Simulation summary

We ran r²SCAN on an In atom (bonded to 6 O; 3.20 Å from the defect) at interstitial H (charge +1; as a hydroxyl; nearest metals Ga at 2.2 Å, In at 2.6 Å, In at 3.0 Å, Ga at 3.1 Å and In at 3.2 Å) in a-In-Ga-O (cation ratio In:Ga = 3:1) (remark: such values missed their lab check, which had only other elements; a learned potential made the glass) and found that its C_Q(¹¹⁵In) is 185 MHz and its EFG asymmetry parameter η is 0.47.

We ran HSE06 on r2SCAN geometries on an In atom (bonded to 6 O; 3.24 Å from the defect) at two interstitial H from a split H2 (charge 0; as one H on metal and a hydroxyl; the metals nearest to either H are In at 1.7 Å, In at 2.7 Å, In at 2.8 Å, In at 2.9 Å and In at 3.2 Å) in In₂O₃ in the amorphous state (remark: such values missed their lab check, which had only other elements; a learned potential made the glass; includes a lasting rearrangement of the glass) and found that its C_Q(¹¹⁵In) is -295 MHz.